VWZn (space group P3m1); r2SCAN; density of states within about 0.2 eV of the Fermi level 0.726 states/eV per atom; mean Fermi velocity 3.130 10⁵ m/s
CrIr3 (space group Pm-3m), +2.25% shear strain between [110] and [001]; r2SCAN; density of states within about 0.2 eV of the Fermi level 0.678 states/eV per atom; mean Fermi velocity 5.963 10⁵ m/s; spin polarisation near the Fermi level 40.15 %; largest spin moment on one atom 2.462 μB; energy relative to the unstrained cell 5.793 meV/atom; shear stress 5.919 GPa
Ag5Pd3Al (space group Imm2, #44); OFR2; density of states within about 0.2 eV of the Fermi level 0.293 states/eV per atom
NbTa4PtAl2 (space group Pm, #6); HSEsol+SOC (remark: doubtful); density of states within about 0.2 eV of the Fermi level 0.385 states/eV per atom